Simulation summary

At the GW (G0W0 from r²SCAN) level, TiK2S3 (#44) shows a theoretical bandgap energy of 3.03 eV. According to r²SCAN+rVV10, Ir5Ni (#187) has a theoretical bandgap energy of 0.00 eV. According to HSE06 hybrid DFT, sodium tetrachloroiodate (NaICl4) (#124) has a theoretical bandgap energy of 2.63 eV. At the HSE06 hybrid DFT level, bismuthyl nitrate (BiO(NO3)) (#39) shows a theoretical bandgap energy of 4.21 eV. At the DD-r²SCANH with spin-orbit coupling level, lead chloride (PbCl2) (#225) shows a theoretical bandgap energy of 4.39 eV. In the lab, PbCl2 (orthorhombic, Pnma) shows a band gap of 4.86 eV (5 K, from n=1 and n=2 excitons, assumed hydrogenic, exciton series). At the r2SCAN meta-GGA level, lanthanum oxyhydride (LaHO) (#216) shows a theoretical bandgap energy of 3.94 eV. At the HSE06 hybrid DFT level, LaCuGeTe3 (Cmcm) shows a theoretical bandgap energy of 0.88 eV. At the HSE06 hybrid DFT level, CdSrCs2Br6 (#164) shows a theoretical bandgap energy of 4.36 eV. According to HSE06 hybrid DFT, CeBaN2 (#194) has a theoretical bandgap energy of 1.51 eV. At the HSE06 hybrid DFT level, AgLiBr2 (#26) shows a theoretical bandgap energy of 3.73 eV. At the DD-r²SCANH level, Ca4LiB3N6 (#229) shows a theoretical bandgap energy of 4.31 eV. According to r²SCAN+rVV10, SnNaSbTe3 (#156) has a theoretical bandgap energy of 0.58 eV. According to r2SCAN meta-GGA, BeRaO2 (#227) has a theoretical bandgap energy of 3.70 eV. According to r²SCAN+D4, GaGe3Te (#166) has a theoretical bandgap energy of 0.42 eV. According to r²SCAN+rVV10, ScLiSe2 (#227) has a theoretical bandgap energy of 1.34 eV. According to HSE06 hybrid DFT, chromium(II) sulfide (CrS) (#131) has a theoretical bandgap energy of 2.73 eV. At the HSE06 hybrid DFT level, Ge2SiO6 (#149) shows a theoretical bandgap energy of 4.12 eV. According to r2SCAN meta-GGA, Hg3Se2Cl2 (#199) has a theoretical bandgap energy of 2.27 eV. Experiment gives it a band gap of 3.2 eV. According to HSE06 hybrid DFT, Be2SrNa2H8 (#166) has a theoretical bandgap energy of 5.33 eV. According to HSE06 hybrid DFT, PdSrF4 (#140) has a theoretical bandgap energy of 3.61 eV. According to r2SCAN meta-GGA, Hg3IrTm4 (#123) (remark: 4f levels left out) has a theoretical bandgap energy of 0.00 eV. According to HSE06 hybrid DFT, lead metagermanate (PbGeO3) (#99) has a theoretical bandgap energy of 1.34 eV. In experiments on PbGeO3 (phase not stated), the optical gap is 3.94 eV (powder, nanostructure, flower-like microstructures of nanorods 100-300 nm wide, optical absorption edge). At the r²SCAN+rVV10 level, RbPd5BiS2 (P4/mmm) shows a theoretical bandgap energy of 0.00 eV. According to HSE06 hybrid DFT, LaAgSe2 (P21/c) has a theoretical bandgap energy of 1.81 eV. According to HSE06 hybrid DFT, LaTlS2 (#166) has a theoretical bandgap energy of 2.61 eV. At the r2SCAN meta-GGA level, ZrYF7 (#11) shows a theoretical bandgap energy of 6.80 eV. According to r²SCAN+rVV10, La4GeBr5 (#12) has a theoretical bandgap energy of 0.00 eV. According to r2SCAN meta-GGA, lithium calcium germanate (Li2CaGeO4) (#121) has a theoretical bandgap energy of 5.09 eV. At the r²SCAN+rVV10 level, LuRhC2 (Amm2) shows a theoretical bandgap energy of 0.00 eV. According to HSE06 hybrid DFT, zinc-blende ZnSe (F-43m) has a theoretical bandgap energy of 2.48 eV. Experimentally, ZnSe (F-43m) has a band gap of 2.67 eV (cubic, 300 K). At the HSE06 hybrid DFT level, K4H4O (#42) shows a theoretical bandgap energy of 4.59 eV. At the HSE06 hybrid DFT level, gold(I) chloride (AuCl) (#141) shows a theoretical bandgap energy of 2.38 eV.